Computed values

SiH2I2 on the Si-terminated IrSi(011) surface (axes b < a < c) with a precoverage of 5.1 F per nm², lateral cell area: 1.57 nm² by rev-vdW-DF2 (remark: it may split as it lands) => shortest bond from adsorbate I to surface Ir 2.92 Å, I-Si bond length within the adsorbate 2.48 Å, longest Si-H bond length within the adsorbate 1.49 Å
CH3CH2I/Ir(111) with 1.9 EtCp nm⁻² preadsorbed, lateral cell area: 1.61 nm² by rev-vdW-DF2 => shortest bond from adsorbate I to surface Ir 2.68 Å, longest C-H bond length within the adsorbate 1.11 Å, C-C bond length within the adsorbate 1.51 Å, C-I bond length within the adsorbate 2.22 Å